DFT results

Formula  Symmetry  Theory  DOS within ~0.2 eV of EF [states/eV per atom]
Ta3W2Ni  Cmmm  GGA-PBEsol  0.887